DFT results

Within PBEsol, InGa3Al2P6 (indium gallium aluminum phosphide) [P-4m2] (ε_biax = -3% in the (110) plane, all other strains zero) (remark: without LO-TO splitting) is found to have a highest zone-center phonon of 482 cm⁻¹.
Within r2SCAN, Th2Pd [I4/mcm] is found to have a density of states within about 0.2 eV of the Fermi level of 0.986 states/eV per atom.